With HSE06 on r2SCAN geometries, we obtain for a Zn atom (bonded to 4 O; 3.84 Å from the defect) at an O vacancy holding one H (charge -1; as H on metal; the missing O was bonded to 1 In and 2 Ga; nearest metals Ga at 1.5 Å, In at 1.6 Å, Ga at 2.3 Å, Ga at 3.3 Å and Zn at 3.6 Å) in a-InGaZnO (In:Ga:Zn = 1:4:1) (remark: such values missed their lab check; a learned potential made the glass; metals trap two of the electrons, and in HSE06 such forms are almost never as stable as charge +1) a ⁶⁷Zn NMR quadrupolar coupling parameter C_Q of 30.1 MHz. With hybrid DFT (HSE06), we obtain for interstitial H in amorphous In-Ga-Zn oxide (In:Ga:Zn = 1:1:4) (mean over 9 sites with 2 Zn around the site) (remark: a learned potential made the glass; probably too shallow; leaves out levels buried in the valence band) an occupied Kohn-Sham level of H relative to the CBM, charge state -1 of -1.96 eV.